First-principles data

Task: estimate the PBEsol + Kubo-Greenwood result for site-exchange disorder in Al3V (vanadium trialuminide) (I4/mmm) (Al3Ti-type structure, Bragg-Williams order parameter 0.00, 1 for perfect order and 0 for a random alloy, static atoms, direction-averaged) (remark: not checked against measurements; run without spin, though such a defect may be magnetic; a cell changed shape, which a film might not allow).
Answer: residual resistivity 136 μΩ cm

Q: What does r2SCAN+rVV10//rev-vdW-DF2 give for the dissociation of adsorbed CH3CHC(O)CHCHCHCH into adsorbed CH3CHC(O)CHCHCHC and H on Rh(111) (remark: the same calculation in rev-vdW-DF2 missed its lab check; the slab's lower magnetic state isn't used)?
A: The activation barrier from the adsorbed reactant is 0.39 eV.